Computed values

Task: estimate the a collision-limit estimate on PBE0-D3(BJ) with Lindemann falloff result for the gas-phase reaction Al(C2H5)2Cp → Al(C2H5)(CH2)Cp + CH3 (remark: not checked against measurements).
Answer: log10 of an upper bound on the rate constant in s⁻¹ (300 °C, in 100 Pa of N2) -11.8

Q: What does r2SCAN + dilute-defect thermodynamics give for Hf2Si (I4/mcm) (0.2 at.% excess Si) (remark: this method missed its lab check on diffusion in compounds; a lower path may exist)?
A: The effective activation energy at 300 °C of diffusion by the Hf interstitial, formation plus migration (along c) is 9.09 eV.

Task: estimate the harmonic transition-state theory on optB88-vdW//rev-vdW-DF2 result for the reaction SiCl2N(CH3)2* → N(CH3)2* + SiCl2* on Si-terminated PtSi(011) (axes b < a < c) (remark: the same calculation in rev-vdW-DF2 missed its lab check on barriers).
Answer: log10 of the forward rate constant in s⁻¹ (200 °C) 6.5, log10 of the forward rate constant in s⁻¹ (300 °C) 7.7, log10 of the forward rate constant in s⁻¹ (400 °C) 8.5 and log10 of the backward rate constant in s⁻¹ (300 °C, per site at unit coverages) 6.1

Task: estimate the B2GP-PLYP-D3(BJ)//ωB97X-D3(BJ) result for the reaction VOCl3(g) → VCl3(g) + O(g) (remark: not checked against measurements).
Answer: bond dissociation energy at 0 K 6.52 eV

Task: estimate the DFT (r2SCAN) result for an O atom (bonded to 3 Zn; 3.33 Å from the defect) at an O vacancy holding one H (charge +1; as H on metal; the missing O was bonded to 3 In and 1 Zn; nearest metals Zn at 2.1 Å, In at 2.1 Å, In at 2.6 Å, In at 3.1 Å and In at 3.2 Å) in amorphous indium-zinc oxide (1:2 In:Zn) (remark: not checked against measurements; a learned potential made the glass; without the cell's charged background, about 0.2 eV higher per unit of positive charge; with the core hole its sign may differ).
Answer: initial-state O 1s binding-energy shift (relative to its element's mean in the defect-free film) -0.51 eV and initial-state O 1s binding-energy shift (relative to the same atom without the defect) 0.08 eV

Q: What does rev-vdW-DF2 give for AlH2 on Al/Co-terminated CoAl(110)?
A: The shortest bond from adsorbate Al to surface Co is 2.33 Å, the shortest bond from adsorbate Al to surface Al is 2.79 Å, the shortest bond from adsorbate H to surface Co is 1.53 Å and the longest Al-H bond length within the adsorbate is 1.97 Å.

Task: estimate the DFT (LDA) result for the P21/c phase of HfO2 (clamped to the polar phase's (101) plane at +3% biaxial strain, in its own lowest orientation) (remark: not checked against measurements).
Answer: mean static permittivity (at fixed strain) 17.6, static permittivity normal to the film (at fixed strain, with its long axis at about 45° to the film's normal, its twofold axis in the film's plane and the normal within its obtuse angle) 19.0, mean optical permittivity 5.11, lowest principal static permittivity (at fixed strain) 14.7, middle principal static permittivity (at fixed strain) 17.9 and highest principal static permittivity (at fixed strain) 20.1

Task: estimate the DFT (r2SCAN) result for the nitrogen–vacancy complex (NO–VO) in corundum (aluminum(III) oxide) (charge +1, atom: Al with 4 O at 1.78 to 2.00 Å and 1 N at 1.87 Å, 1.9 Å from the defect).
Answer: Bader charge of Al (ground state) 2.47 e and change in the Bader charge of Al (from the perfect crystal) -0.04 e

Task: estimate the DFT (r2SCAN) result for an O atom (bonded to 2 In and 2 Zn; 2.74 Å from the defect) at an O vacancy holding one H (charge -1; as H on metal; the missing O was bonded to 1 In, 1 Ga and 2 Zn; nearest metals In at 1.7 Å, In at 2.1 Å, Zn at 2.2 Å, Ga at 2.7 Å and Zn at 3.2 Å) in amorphous In-Ga-Zn oxide (In:Ga:Zn = 1:1:2) (remark: not checked against measurements; a learned potential made the glass; metals trap two of the electrons, and in HSE06 such forms are almost never as stable as charge +1; includes a lasting rearrangement of the glass; without the cell's charged background, about 0.2 eV higher per unit of positive charge; with the core hole its sign may differ).
Answer: initial-state O 1s binding-energy shift (relative to its element's mean in the defect-free film) 0.19 eV and initial-state O 1s binding-energy shift (relative to the same atom without the defect) 0.04 eV

Task: estimate the r2SCAN+rVV10 result for a short-circuited metal-insulator-metal stack (metal: Mo(110), insulator: wurtzite Al0.67Sc0.33N(0001)) (6 cation planes thick, ordered alloy with zigzag chains of the rarer cation, bcc Mo strained to fit the film, abrupt single-domain model) (remark: the same calculation in HSE06 missed its lab check; the film is so thin that its interfaces distort its middle).
Answer: electron barrier (interface that the polarization points away from) 0.91 eV, electron barrier (interface that the polarization points toward) 1.42 eV, hole barrier (interface that the polarization points away from) 2.36 eV and hole barrier (interface that the polarization points toward) 1.85 eV

Q: What does rev-vdW-DF2//r2SCAN+rVV10 give for the reaction Mo(PhEt)2 → C16H19Mo* + H* (by C-H scission; Mo(PhEt)2 = bis(ethylbenzene)molybdenum) at a full inhibitor layer of trimethoxy(propyl)silane (bound by Si(nPr)(OMe)3 → SiC5H13O2* + CH2O* + ½ H2; 2.0 per nm²), less one molecule per cell, on clean Mo(110) surface (1.54 nm² cell) (remark: not checked against measurements)?
A: The reaction energy (from the separated reactants to the adsorbed products) is -2.19 eV.

Q: What does rev-vdW-DF2 give for the cyclo-BBB adsorption structure on Ru(0001) (remark: some starts fell apart, so it may be short-lived)?
A: The net Bader charge on the adsorbate is -0.24 e, the work function change on adsorption (one adsorbate per 1.02 nm²) is -0.03 eV and the highest harmonic wavenumber of the adsorbate is 778 cm-1.